Calculated properties

Crystal, Case, Functional, Remark, Thermodynamic energy threshold E_thr at 0 K [eV]
the gas-phase dissociative ionization e⁻ + SeOBr → SeO⁺ + Br + 2 e⁻, -, r2SCAN-D4//ωB97X-D3(BJ), not checked against measurements, 12.14
gas-phase DEA reaction Zr(SiH₃)Cl₃ + e⁻ → Zr(SiH₃)Cl₂⁻ + Cl, -, CCSD(T)//ωB97X-D3(BJ), not checked against measurements, 3.37
gas-phase DEA reaction MoCl₂ + e⁻ → MoCl⁻ + Cl, -, ωB97M-V//ωB97X-D3(BJ), not checked against measurements; a ground state's spin is unsure, 2.82
the gas-phase dissociative electron attachment e⁻ + Sn(SH) → Sn + SH⁻, -, B2GP-PLYP-D3(BJ)//ωB97X-D3(BJ), not checked against measurements; an atom's spin-orbit lowering may be too small, 0.81
gas-phase ion-pair formation e⁻ + IrCp(CO)(OH2) → IrCp(OH2)⁻ (as loosely held pieces) + CO⁺ + e⁻, -, PBE0-D3(BJ)//ωB97X-D3(BJ), not checked against measurements, 16.29
the gas-phase dissociative ionization e⁻ + Ru(CO)3(thf) → Ru(CO)2(thf) + CO⁺ + 2 e⁻, thf: tetrahydrofuran, r2SCAN-D4//ωB97X-D3(BJ), not checked against measurements, 15.68
gas-phase DEA reaction LaCl₂(SH) + e⁻ → LaCl(SH)⁻ + Cl, -, r2SCAN-D4//ωB97X-D3(BJ), not checked against measurements, 4.11
gas-phase dissociative electron attachment e⁻ + SiH(NMe2) → SiH + NMe2⁻, -, r2SCAN-D4//ωB97X-D3(BJ), not checked against measurements, 3.46
gas-phase dissociative ionization e⁻ + SiF3(OEt) → SiF2(OEt) + F⁺ + 2 e⁻, -, r2SCAN-D4//ωB97X-D3(BJ), not checked against measurements, 24.39
the gas-phase dissociative ionization e⁻ + NbO2F → NbOF⁺ + O + 2 e⁻, -, CCSD(T)//ωB97X-D3(BJ), not checked against measurements; some of this molecule's thresholds have a large triples correction, 14.89
gas-phase electron-impact dissociative ionization e + SeO(OH) → SeO⁺ + OH + 2e, -, B2GP-PLYP-D3(BJ)//ωB97X-D3(BJ), not checked against measurements, 12.37
gas-phase ion-pair formation e⁻ + ZnH(OEt) → ZnH⁻ + OEt⁺ (rearranged) + e⁻, -, B2GP-PLYP-D3(BJ)//ωB97X-D3(BJ), not checked against measurements, 9.31
the gas-phase dissociative electron attachment e⁻ + OsO2Cl2 → OsOCl2⁻ + O, -, B2GP-PLYP-D3(BJ)//ωB97X-D3(BJ), not checked against measurements, 2.68
fragmentation of an isolated AsH₂(SH) molecule into AsH₂⁻ and SH upon electron attachment, -, B2GP-PLYP-D3(BJ)//ωB97X-D3(BJ), not checked against measurements, 1.37
gas-phase dissociative ionization e⁻ + Zn(OH)(Me-amd) → Zn(OH) + Me-amd⁺ (rearranged) + 2 e⁻, "Me-amd: N,N'-dimethylacetamidinato", B2GP-PLYP-D3(BJ)//ωB97X-D3(BJ), not checked against measurements, 11.84
the gas-phase ion-pair formation e⁻ + Sn(OH) → Sn⁺ + OH⁻ + e⁻, -, ωB97M-V//ωB97X-D3(BJ), not checked against measurements, 9.05
gas-phase dissociative ionization e⁻ + 1-C4F8 → CF3CF2CFCF⁺ (rearranged) + F + 2 e⁻, parent molecule: octafluoro-1-butene, B2GP-PLYP-D3(BJ)//ωB97X-D3(BJ), this method's mean absolute error is over its lab check's limit, 12.82
gas-phase dissociative electron attachment e⁻ + BH(NHMe)2 → B(NHMe)2⁻ + H, -, B2GP-PLYP-D3(BJ)//ωB97X-D3(BJ), not checked against measurements, 4.45
gas-phase DEA reaction Si₂H₄ + e⁻ → Si₂H₃⁻ + H, parent molecule: disilene, CCSD(T)//ωB97X-D3(BJ), not checked against measurements, 1.18
reaction ScCl₂Br(g) + e⁻ → ScClBr⁺(g) + Cl(g) + 2e⁻, -, ωB97M-V//ωB97X-D3(BJ), not checked against measurements, 12.23
the gas-phase ion-pair formation e⁻ + BMe3(NH3) → BMe2(NH3)⁺ + CH3⁻ + e⁻, -, PBE0-D3(BJ)//ωB97X-D3(BJ), not checked against measurements, 8.68
gas-phase dissociative electron attachment e⁻ + Al(acac)3 → Al(acac)2 + acac⁻, acac: acetylacetonato, r2SCAN-D4//ωB97X-D3(BJ), not checked against measurements, 1.56
gas-phase dissociative ionization e⁻ + Me2S2 → SMe⁺ + SMe + 2 e⁻, parent molecule: dimethyl disulfide, r2SCAN-D4//ωB97X-D3(BJ), not checked against measurements, 11.71
gas-phase dissociative ionization e⁻ + CH2(SiMe3)2 → (CH3)2SiCH2Si(CH3)3 + CH3⁺ + 2 e⁻, parent molecule: bis(trimethylsilyl)methane, B2GP-PLYP-D3(BJ)//ωB97X-D3(BJ), not checked against measurements, 13.60
"Cl⁻ formation from gaseous InCl₂(OSiH₃) by electron-induced ion-pair dissociation, leaving InCl(OSiH₃)⁺", -, B2GP-PLYP-D3(BJ)//ωB97X-D3(BJ), not checked against measurements, 8.00
gas-phase dissociative ionization e⁻ + GeCl(NMe2) → Ge(NMe2) + Cl⁺ + 2 e⁻, -, ωB97M-V//ωB97X-D3(BJ), not checked against measurements, 17.20
reaction TiClBr₂(g) + e⁻ → TiBr₂⁺(g) + Cl(g) + 2e⁻, -, PBE0-D3(BJ)//ωB97X-D3(BJ), not checked against measurements, 12.38
gas-phase dissociative ionization e⁻ + InH3(NHMe2) → InH3⁺ (as loosely held pieces) + HNMe2 + 2 e⁻, -, CCSD(T)//ωB97X-D3(BJ), not checked against measurements, 10.57
gas-phase ion-pair formation e⁻ + BCl(NMe3) → B(NMe3)⁺ + Cl⁻ + e⁻, -, ωB97M-V//ωB97X-D3(BJ), not checked against measurements, 6.41
fragmentation of an isolated GaH₂(AsH₃) molecule into GaH₂⁻ and AsH₃ upon electron attachment, -, CCSD(T)//ωB97X-D3(BJ), not checked against measurements, -0.85
gas-phase EI fragmentation pathway CrS₂ + e⁻ → CrS + S⁺ + 2e⁻, -, PBE0-D3(BJ)//ωB97X-D3(BJ), not checked against measurements, 13.61
the gas-phase dissociative ionization e⁻ + MoOClI → MoOCl + I⁺ + 2 e⁻, -, B2GP-PLYP-D3(BJ)//ωB97X-D3(BJ), "not checked against measurements; includes a large, rough spin-orbit shift", 13.50